First-principles data

| formula | symmetry | case | theory | remark | result | observed |
|---|---|---|---|---|---|---|
| monoclinic AlMn2Sb | P21 | - | SevenNet-0 (machine-learned potential) | - | Voigt–Reuss–Hill shear modulus 45.73 GPa; E_VRH 114.7 GPa | - |
| orthorhombic Al3AsP2 | Imm2 | (100) surface, 7.8 Å slab | LDA | - | E_vac − E_CBM 4.6 eV | - |
| WNbSe2Te2 | P3m1 | neutral Te vacancy (next to 3 Nb), 24-atom cell, from the pure elements | PET-OMat-S (machine-learned potential) | doubtful: it includes the strain energy of another functional's geometry | defect formation energy 1.7 eV | - |
| Ti2CrN3 | Immm | (001) surface, 8.8 Å film | r²SCAN | - | E_vac − EF 3.2 eV | - |
| monoclinic Br4Nb2S3Se | Cm | atomically thin sheet, layer count 2 | HSE06@PBE | - | calculated minimum direct energy gap 2.175 eV | - |
| cubic InPrPt4 | F-43m | - | GGA-PBEsol | - | maximum local spin moment 1.824 Bohr magnetons; N(E) within ~0.4 eV of EF 1.403 states/eV per atom; near-EF spin polarization 68.18 % | - |
| rhombohedral Bi2MgNi2Ti | R3m | - | GGA-PBEsol | - | lowest zone-centre optic mode frequency (negative when imaginary) 77.19 1/cm | - |
| 3R-Ta2CS2 | R-3m | sheet, 1 layer | PBE+D3(BJ) | - | cleavage energy 0.6 J/m² | - |
| trigonal Ga4STe3 | P3m1 | As at the Te position (AsTe) (site 3 of 3), 16.7% As doping | PBE+D3(BJ) | doubtful | total spin moment ms of the cell 0.103 Bohr magnetons; maximum local spin moment 0.035 Bohr magnetons | - |
| lonsdaleite (C) | P63/mmc | (10-11) surface, d_slab = 4.8 Å, hydrogen termination | r²SCAN | - | IP 4.0 eV | - |
| monoclinic Bi4S3Te3 | C2/m | atomically thin sheet, 1-layer | r²SCAN+D4 | doubtful: it includes the strain energy of another functional's geometry | enthalpy of formation -0.3 eV atom⁻¹ | - |
| TaNbBi2 | Imm2 | (010) surface, 7.8 Å film | PET-OMat-S (machine-learned potential) | - | γ_surf 0.1 J/m² | - |
| orthorhombic BaCl2 | Pnma | (010) surface, 4.7 Å film | HSE06@PBE | - | IP 8.9 eV | - |
| trigonal As6Ga5In | P31m | - | GGA-PBEsol | - | bulk modulus K 67 GPa | - |
| MoPBr | P63mc | sheet, 1 layer | LDA | doubtful | IP 6.3 eV | - |
| beta-GaSe | P63/mmc | - | PET-OMat-S (machine-learned potential) | doubtful: it includes the strain energy of another functional's geometry | enthalpy of formation -0.6 eV atom⁻¹ | GaSe (phase not stated): formation enthalpy -35 kcal/mol, or -0.759 eV/atom (298 K, combustion calorimetry) |